{"formula": "BrPZn2", "sg": "P3m1", "case": "sheet, 2 layers", "xc": "PBE+D3(BJ)", "remark": "doubtful: the gap is so narrow that the bands may be crossed or inverted", "computed smallest direct gap [eV]": 0.038}
{"formula": "ordered Hf0.5Ti0.5O2", "sg": "Pmc2_1", "xc": "HSE03", "computed smallest direct gap [eV]": 4.356}
{"formula": "Mg3ZnO4", "sg": "R-3m", "case": "(11-20) surface, 4.5 Å film", "xc": "PBE", "computed smallest direct gap [eV]": 0.631}
{"formula": "Cu2O", "sg": "Pn-3m", "xc": "PBE", "computed smallest direct gap [eV]": 0.557, "lab value": "band gap 2.0 eV (cuprite)"}
{"formula": "Hg2ZnS2Se", "sg": "P3m1", "case": "(11-20) surface, 8.3 Å film", "xc": "HSE06", "computed smallest direct gap [eV]": 1.805}
{"formula": "wurtzite silicon carbide", "case": "(10-10) slab, 10.7 Å film, hydrogen-capped", "xc": "HSE06@PBE", "computed smallest direct gap [eV]": 4.061, "lab value": "bulk SiC (cubic, F-43m): smallest direct gap 6.0 eV (300 K)"}
{"formula": "Sc2TaNbO8", "sg": "Immm", "xc": "RPBE", "computed smallest direct gap [eV]": 2.408}
{"formula": "CsI2In", "sg": "P-3m1", "case": "(10-10) slab, 9.0 Å film", "xc": "PBE", "computed smallest direct gap [eV]": 2.664}